Q: What does r²SCAN give for Zn substituting for B (site 2 of 5) in Al$_{2}$B$_{5}$N$_{7}$ (R3m, rhombohedral) (5% Zn)?
A: The lattice parameter a is 2.743 Å, the unit-cell parameter c is 47.28 Å, the doped-site bond distance d$_{avg}$, averaged over the 4 nearest neighbours is 1.885 Å and the relative change in mean atomic volume is 2.526 %.

Task: estimate the r²SCAN+rVV10 result for vanadium substituting for Ag in 2H delafossite silver aluminate (1 in 8).
Answer: energy of substitution 0.15 eV